First-principles data

[PBEsol ΔSCF on r2SCAN geometries] diamond-cubic Ge, complex of P on a lattice site and a F interstitial, at the measured lattice, charge 0, atom: Ge with 1 F at 2.06 Å, 3 Ge at 2.46 Å and 1 P at 2.62 Å, 2.1 Å from the defect (remark: such values missed their lab check; one k-point can split like atoms by about 0.3 eV): core-level Ge 2p binding-energy shift (relative to the perfect crystal) = 0.22 eV